Simulation summary

Ni–Sn pair (neutral atoms, isolated), lowest state found, impact parameter b = 0, vs. E_cm by scalar-relativistic r2SCAN (remark: not checked against measurements) -> distance of closest approach at 1 eV 1.797 Å, distance of closest approach at 3 eV 1.715 Å, distance of closest approach at 10 eV 1.555 Å, distance of closest approach at 30 eV 1.348 Å, distance of closest approach at 100 eV 1.095 Å, distance of closest approach at 300 eV 0.858 Å
Ge–Sb pair (neutral atoms, isolated), lowest state found, impact parameter b = 0, vs. E_cm by scalar-relativistic MP2 (remark: not checked against measurements) -> distance of closest approach at 1 eV 1.869 Å, distance of closest approach at 3 eV 1.782 Å, distance of closest approach at 10 eV 1.614 Å, distance of closest approach at 30 eV 1.394 Å, distance of closest approach at 100 eV 1.125 Å, distance of closest approach at 300 eV 0.895 Å
N–Br pair (neutral atoms, isolated), lowest state found, impact parameter b = 0, vs. E_cm by scalar-relativistic ωB97M-V (remark: not checked against measurements) -> distance of closest approach at 1 eV 1.398 Å, distance of closest approach at 3 eV 1.334 Å, distance of closest approach at 10 eV 1.206 Å, distance of closest approach at 30 eV 1.041 Å, distance of closest approach at 100 eV 0.825 Å, distance of closest approach at 300 eV 0.604 Å
F–Pt pair (neutral atoms, isolated), lowest state found, impact parameter b = 0, vs. E_cm by scalar-relativistic LDA (remark: not checked against measurements) -> distance of closest approach at 1000 eV 0.506 Å, distance of closest approach at 3000 eV 0.345 Å
an isolated pair of neutral Mn and Ta atoms, lowest electronic state found, head-on collision, by centre-of-mass energy by scalar-relativistic r2SCAN (remark: not checked against measurements) -> distance of closest approach at 300 eV 0.834 Å, distance of closest approach at 1000 eV 0.631 Å, distance of closest approach at 3000 eV 0.4563 Å
Na–Re pair (neutral atoms, isolated), lowest state found, impact parameter b = 0, vs. E_cm by scalar-relativistic LDA (remark: not checked against measurements) -> distance of closest approach at 300 eV 0.743 Å, distance of closest approach at 1000 eV 0.529 Å, distance of closest approach at 3000 eV 0.3638 Å
an isolated pair of neutral Br and Rb atoms, lowest electronic state found, head-on collision, by centre-of-mass energy by scalar-relativistic ωB97M-V (remark: not checked against measurements) -> distance of closest approach at 1000 eV 0.623 Å, distance of closest approach at 3000 eV 0.4385 Å
an isolated pair of neutral Na and Nb atoms, lowest electronic state found, head-on collision, by centre-of-mass energy by scalar-relativistic CCSD(T) (remark: not checked against measurements; less sure, as one determinant describes the pair poorly) -> distance of closest approach at 1 eV 2.081 Å, distance of closest approach at 3 eV 1.843 Å, distance of closest approach at 10 eV 1.528 Å
Tl–Bi pair (neutral atoms, isolated), lowest state found, impact parameter b = 0, vs. E_cm by scalar-relativistic CCSD(T) (remark: not checked against measurements; lacks spin-orbit coupling, which matters here) -> distance of closest approach at 1 eV 2.258 Å, distance of closest approach at 3 eV 2.104 Å, distance of closest approach at 10 eV 1.867 Å, distance of closest approach at 30 eV 1.620 Å, distance of closest approach at 100 eV 1.339 Å
O–Se pair (neutral atoms, isolated), lowest state found, impact parameter b = 0, vs. E_cm by scalar-relativistic r2SCAN (remark: not checked against measurements) -> distance of closest approach at 1 eV 1.283 Å, distance of closest approach at 3 eV 1.244 Å, distance of closest approach at 10 eV 1.154 Å, distance of closest approach at 30 eV 1.019 Å, distance of closest approach at 100 eV 0.824 Å, distance of closest approach at 300 eV 0.613 Å
Fe–Rb pair (neutral atoms, isolated), lowest state found, impact parameter b = 0, vs. E_cm by scalar-relativistic MP2 (remark: not checked against measurements; far from CCSD(T), as second order isn't enough) -> distance of closest approach at 30 eV 1.271 Å
N–Ba pair (neutral atoms, isolated), lowest state found, impact parameter b = 0, vs. E_cm by scalar-relativistic ωB97M-V (remark: not checked against measurements) -> distance of closest approach at 1000 eV 0.460 Å, distance of closest approach at 3000 eV 0.2963 Å
Ca–Ni pair (neutral atoms, isolated), lowest state found, impact parameter b = 0, vs. E_cm by scalar-relativistic LDA (remark: not checked against measurements) -> distance of closest approach at 1 eV 1.478 Å, distance of closest approach at 3 eV 1.418 Å, distance of closest approach at 10 eV 1.292 Å, distance of closest approach at 30 eV 1.123 Å, distance of closest approach at 100 eV 0.896 Å, distance of closest approach at 300 eV 0.695 Å
Zn–Rh pair (neutral atoms, isolated), lowest state found, impact parameter b = 0, vs. E_cm by scalar-relativistic r2SCAN (remark: not checked against measurements) -> distance of closest approach at 1 eV 1.862 Å, distance of closest approach at 3 eV 1.749 Å, distance of closest approach at 10 eV 1.552 Å, distance of closest approach at 30 eV 1.329 Å, distance of closest approach at 100 eV 1.069 Å, distance of closest approach at 300 eV 0.834 Å
an isolated pair of neutral Ni and Os atoms, lowest electronic state found, head-on collision, by centre-of-mass energy by scalar-relativistic ωB97M-V (remark: not checked against measurements; lacks spin-orbit coupling, which matters here) -> distance of closest approach at 1 eV 1.778 Å, distance of closest approach at 3 eV 1.682 Å, distance of closest approach at 10 eV 1.510 Å, distance of closest approach at 30 eV 1.303 Å, distance of closest approach at 100 eV 1.068 Å
K–Au pair (neutral atoms, isolated), lowest state found, impact parameter b = 0, vs. E_cm by scalar-relativistic MP2 (remark: not checked against measurements) -> distance of closest approach at 1 eV 1.962 Å, distance of closest approach at 3 eV 1.845 Å, distance of closest approach at 10 eV 1.625 Å, distance of closest approach at 30 eV 1.379 Å, distance of closest approach at 100 eV 1.099 Å, distance of closest approach at 300 eV 0.859 Å
Cr–Ni pair (neutral atoms, isolated), lowest state found, impact parameter b = 0, vs. E_cm by scalar-relativistic LDA (remark: not checked against measurements) -> distance of closest approach at 1 eV 1.507 Å, distance of closest approach at 3 eV 1.437 Å, distance of closest approach at 10 eV 1.299 Å, distance of closest approach at 30 eV 1.125 Å, distance of closest approach at 100 eV 0.909 Å, distance of closest approach at 300 eV 0.705 Å
Co–Re pair (neutral atoms, isolated), lowest state found, impact parameter b = 0, vs. E_cm by scalar-relativistic LDA (remark: not checked against measurements) -> distance of closest approach at 300 eV 0.846 Å, distance of closest approach at 1000 eV 0.643 Å, distance of closest approach at 3000 eV 0.4685 Å
In–Hg pair (neutral atoms, isolated), lowest state found, impact parameter b = 0, vs. E_cm by scalar-relativistic PBE0 (remark: not checked against measurements) -> distance of closest approach at 1000 eV 0.764 Å, distance of closest approach at 3000 eV 0.562 Å
an isolated pair of neutral Cd and W atoms, lowest electronic state found, head-on collision, by centre-of-mass energy by scalar-relativistic LDA (remark: not checked against measurements) -> distance of closest approach at 300 eV 0.969 Å, distance of closest approach at 1000 eV 0.733 Å, distance of closest approach at 3000 eV 0.540 Å
an isolated pair of neutral He and Pt atoms, lowest electronic state found, head-on collision, by centre-of-mass energy by scalar-relativistic Hartree-Fock (remark: not checked against measurements; lacks spin-orbit coupling, which matters here) -> distance of closest approach at 1 eV 1.739 Å, distance of closest approach at 3 eV 1.387 Å, distance of closest approach at 10 eV 1.111 Å, distance of closest approach at 30 eV 0.894 Å, distance of closest approach at 100 eV 0.664 Å
Ar–K pair (neutral atoms, isolated), lowest state found, impact parameter b = 0, vs. E_cm by scalar-relativistic ωB97M-V (remark: not checked against measurements) -> distance of closest approach at 1000 eV 0.4623 Å, distance of closest approach at 3000 eV 0.2988 Å
O–K pair (neutral atoms, isolated), lowest state found, impact parameter b = 0, vs. E_cm by scalar-relativistic CCSD(T) (remark: not checked against measurements) -> distance of closest approach at 1000 eV 0.3498 Å, distance of closest approach at 3000 eV 0.214 Å
He–In pair (neutral atoms, isolated), lowest state found, impact parameter b = 0, vs. E_cm by scalar-relativistic MP2 (remark: not checked against measurements) -> distance of closest approach at 1000 eV 0.2809 Å, distance of closest approach at 3000 eV 0.1587 Å
As–Os pair (neutral atoms, isolated), lowest state found, impact parameter b = 0, vs. E_cm by scalar-relativistic r2SCAN (remark: not checked against measurements) -> distance of closest approach at 1000 eV 0.673 Å, distance of closest approach at 3000 eV 0.4985 Å
Rb–Y pair (neutral atoms, isolated), lowest state found, impact parameter b = 0, vs. E_cm by scalar-relativistic LDA (remark: not checked against measurements) -> distance of closest approach at 1000 eV 0.634 Å, distance of closest approach at 3000 eV 0.4544 Å
Zn–Nb pair (neutral atoms, isolated), lowest state found, impact parameter b = 0, vs. E_cm by scalar-relativistic Hartree-Fock (remark: not checked against measurements) -> distance of closest approach at 1 eV 2.330 Å, distance of closest approach at 3 eV 2.032 Å, distance of closest approach at 10 eV 1.683 Å, distance of closest approach at 30 eV 1.373 Å, distance of closest approach at 100 eV 1.067 Å, distance of closest approach at 300 eV 0.823 Å
an isolated pair of neutral Zn and Au atoms, lowest electronic state found, head-on collision, by centre-of-mass energy by scalar-relativistic MP2 (remark: not checked against measurements) -> distance of closest approach at 1 eV 1.901 Å, distance of closest approach at 3 eV 1.796 Å, distance of closest approach at 10 eV 1.611 Å, distance of closest approach at 30 eV 1.396 Å, distance of closest approach at 100 eV 1.139 Å
Y–Bi pair (neutral atoms, isolated), lowest state found, impact parameter b = 0, vs. E_cm by scalar-relativistic MP2 (remark: not checked against measurements; lacks spin-orbit coupling, which matters here) -> distance of closest approach at 1 eV 2.159 Å, distance of closest approach at 3 eV 2.069 Å, distance of closest approach at 30 eV 1.597 Å, distance of closest approach at 100 eV 1.278 Å
Kr–Ta pair (neutral atoms, isolated), lowest state found, impact parameter b = 0, vs. E_cm by scalar-relativistic PBE0 (remark: not checked against measurements; lacks spin-orbit coupling, which matters here) -> distance of closest approach at 1 eV 2.364 Å, distance of closest approach at 3 eV 2.079 Å, distance of closest approach at 10 eV 1.778 Å, distance of closest approach at 30 eV 1.493 Å, distance of closest approach at 100 eV 1.187 Å
Ni–Tc pair (neutral atoms, isolated), lowest state found, impact parameter b = 0, vs. E_cm by scalar-relativistic Hartree-Fock (remark: not checked against measurements) -> distance of closest approach at 10 eV 1.640 Å, distance of closest approach at 30 eV 1.312 Å, distance of closest approach at 100 eV 1.028 Å, distance of closest approach at 300 eV 0.807 Å, distance of closest approach at 1000 eV 0.603 Å, distance of closest approach at 3000 eV 0.4269 Å
Ne–Co pair (neutral atoms, isolated), lowest state found, impact parameter b = 0, vs. E_cm by scalar-relativistic r2SCAN (remark: not checked against measurements; r2SCAN's free Co atom has a configuration that isn't the lowest in CCSD(T)) -> distance of closest approach at 1 eV 1.786 Å, distance of closest approach at 3 eV 1.550 Å, distance of closest approach at 10 eV 1.294 Å, distance of closest approach at 30 eV 1.070 Å, distance of closest approach at 100 eV 0.818 Å